Q: What does r2SCAN+rVV10 give for the (102) surface of chalcopyrite ZnGeP2 [I-42d]?
A: The specific surface energy is 1.08 J/m2.

Task: estimate the HSE06 result for Ca5MgO6 [C2/m].
Answer: calculated smallest valence-to-conduction band separation at the same k-point 6.03 eV

Q: What does the study of a defect (r2SCAN+rVV10, against HSE06's band edges) give for oxygen at an interstitial site in In8SbAs7 [F-43m, No. 216]?
A: The ΔH_f of the defect at E_F = E_VBM + E_g/2 in its most favorable growth limit is 2.03 eV and the interstitial E_f at E_F = E_g/2 (elemental chemical potential) is -0.89 eV.

Q: What does r2SCAN give for the (31-1) surface of Zr2NiGa3 [Cm] (remark: on the ZrNi side of (31−1), with the saddle 0.33 eV below the gas)?
A: The r2SCAN NH3(g) dissociative chemisorption barrier is 0.00 eV.

Task: estimate the r2SCAN+rVV10 result for ZnInAsSe [R3m, No. 160].
Answer: calculated smallest valence-to-conduction band separation at the same k-point 0.60 eV

Q: What does HSE06 give for ZnGa3ON3 [P3m1, No. 156]?
A: The calculated smallest valence-to-conduction band separation at the same k-point is 2.73 eV.

Q: What does r2SCAN+rVV10 give for Ba2CuO3 [Immm]?
A: The largest local moment is 0.41 μB, the magnetization is 0.00 T and the energy gain of the FM state over the most stable alternative spin configuration is -51 meV per magnetic atom.

Q: What does r2SCAN give for Pd4Al3Ge(11-23) surface [R3, No. 146]?
A: The specific surface energy is 1.44 J/m2.